First-principles data

- KMgSbBr$_{4}$Cl$_{2}$ in C2, monoclinic: OFR2 volume 31.4 Å³ per atom
- TiNbPd$_{14}$ in Cmmm, orthorhombic: GFN1-xTB (tight binding) volume 15.5 Å³ per atom